Calculated properties

HfCuGe [P6_3/mmc] by LDA → calculated bandgap 0.0 eV
CuRhAl12 [R-3] by MACE-MPA-0 (machine-learned potential) → single-crystal elastic constant C44 30.13 GPa, isotropic Poisson ratio (VRH) 0.382, isotropic aggregate VP 5.904 km s⁻¹, transverse elastic wave velocity in the polycrystal 2.580 km s⁻¹, Debye temperature (elastic) 347.8 K
Pd3Cu3Au2 [Cmmm], +1% biaxial strain in the (001) plane by r2SCAN → lattice parameter a 7.532 Å, b-axis length 7.922 Å, c-axis length 3.881 Å, ρ 12.96 g/cc, average distance from each atom to its closest neighbor 2.668 Å, minimum first-shell coordination distance d_min of Cu 2.609 Å
HgZnSi2O6 [P3m1] by MACE-MPA-0 (machine-learned potential) → volume per atom 11 Å^3/atom
Ba2LuRuO6 [P4/mmm] by r2SCAN → calculated bandgap 0.0 eV
AgAuIn4 [Pmma] by HSE06 → electronic DOS in a window of about ±0.4 eV centered on the Fermi energy 0.290 states/eV per atom
V3Mo2 [R-3m], +3% uniaxial strain along [11-20] by PBEsol → volume per atom 14 Å^3/atom
Sc4TiCd5 [P4/mmm] by HSE06 → net spin moment 0.1 μB per atom